A substitutional W atom in Ge (in its lowest form at each charge) was studied in DD-r²SCAN (remark: the spin is unsure), where its lowest of the three principal elastic dipole components, charge -1, Fermi level pinned to the VBM (positive = lattice dilation) equals 1.5 eV, its elastic dipole tensor, middle principal component, q = -1, E_F at VBM, positive if the defect expands the lattice equals 1.5 eV and its highest elastic dipole principal value for the defect with charge -1, Fermi level at the top of the valence band (expansion positive) equals 3.2 eV.
Cr on Si's site in β-Si3N4 (P63/m) (in its lowest form at each charge) was studied in DD-r²SCAN (remark: the supercell may bias an open shell's anisotropy; not checked against measurements), where its P_min (q = 0), lowest principal value of the elastic dipole tensor P_ij (P > 0 for expansion) equals 5.0 eV, its middle principal value of the elastic dipole tensor P_ij at q = 0 (positive = expands the crystal) equals 8.4 eV and its largest principal value of the elastic dipole tensor in charge state 0 (positive for lattice expansion) equals 9.9 eV.